First-principles data

Compound; Space group; Theory; Remark; Highest zone-center phonon frequency [cm-1]
C4Si2TiW; P3m1; DFT-PBEsol; without LO-TO splitting; 843
Al2Ir2NiZnZr3; Amm2; DFT-PBEsol; without LO-TO splitting; 307
CeMgSn2; I-42m; MACE-MPA-0 (machine-learned potential); without LO-TO splitting; 189
IrNi4; I4/m; DFT-PBEsol; without LO-TO splitting; 270
La4N2O; R-3m; DFT-PBEsol; without LO-TO splitting; 336
As4Hg2SiSn; I-4; MACE-MPA-0+D3(BJ) (machine-learned potential); without LO-TO splitting; 348
BaCuGa4Pt2; R-3m; DFT-PBEsol; without LO-TO splitting; 188
Co3Ni2Pt; C2/m; EAM (force field); without LO-TO splitting; 300